Within HISS, Ru_{Hf} in monoclinic hafnium(IV) oxide (spin state with total moment 2 μB for defect charge 0 and 1 μB for defect charge -1) is found to have a mass-weighted lattice relaxation ΔQ between the 0 and -1 charge states of 1.47 amu^½ Å and a max. atomic displacement, 0/-1 of 0.11 Å.
Ta_{i} in 4H-carborundum (spin state with total moment 1 μB for defect charge +4 and 0 μB for defect charge +3) was studied in DD-r2SCAN (remark: the same atoms are lower as another defect; an unsure charge correction), where its mass-weighted lattice relaxation ΔQ between the +4 and +3 charge states equals 2.45 amu^½ Å and its max. atomic displacement, +4/+3 equals 0.15 Å.
Within DD-r2SCAN, the (H_{i} + H_{i}) complex in alpha-quartz silicon(IV) oxide (space group #154) (spin state with total moment 1 μB for defect charge -1 and 0 μB for defect charge -2) (remark: one charge is never the lowest (negative U); the pair isn't bound at some charges) is found to have a mass-weighted lattice relaxation ΔQ between the -1 and -2 charge states of 4.93 amu^½ Å and a max. atomic displacement, -1/-2 of 0.89 Å.